Q: What does r²SCAN give for the Y-Mg-Zr compound Y₅Mg₄Zr (space group P4/mmm, #123)?
A: The bulk modulus is 46 GPa.